[PW91] Eu2 S1 Se1 (P4/mmm) (remark: doubtful: it includes the strain energy of another functional's geometry): energy of mixing from EuS and EuSe in the Fm-3m structure = 17.68 meV/atom